Computed values

Within DFT (PBEsol), CuInP₂S₆-type monolayer CuInP₂S₆ (biaxial strain ε = -1%, zero polar displacement, lattice fixed to that of the polar phase) (remark: not checked against measurements) is found to have an energy relative to the polar form of 197.32 meV per 10-atom cell.
a CuInP2S6-type monolayer of CuInP2Se6 (in a form with no polar shift, on its own relaxed lattice) was studied in DFT (PBEsol) (remark: not checked against measurements), where its energy relative to the polar form equals 55.27 meV per 10-atom cell.